{"formula": "amorphous InGaZnO4 with a low mass density of 5.53 g cm⁻³", "case": "In atom (bonded to 5 O and 1 H; to 6 O without the defect; 1.80 Å from the defect) at an O vacancy holding one H (charge -1; as H on metal; the missing O was bonded to 2 In, 1 Ga and 1 Zn; nearest metals Zn at 1.6 Å, In at 2.0 Å, In at 2.7 Å, Ga at 3.3 Å and Zn at 3.4 Å)", "xc": "HSE06 on r2SCAN geometries", "remark": "such values missed their lab check, which had only other elements; a learned potential made the glass; metals trap two of the electrons, and in HSE06 such forms are almost never as stable as charge +1; includes a lasting rearrangement of the glass", "quadrupole coupling C_Q of ¹¹⁵In [MHz]": -307}